DFT results

compound; space group; functional; remark; maximum zone-center phonon frequency (no LO-TO splitting) [cm-1]
AgCaSi3; No. 107; GGA-PBEsol; without LO-TO splitting; 382
ordered Si0.5Ge2.5N4; No. 9; GGA-PBEsol; without LO-TO splitting; 930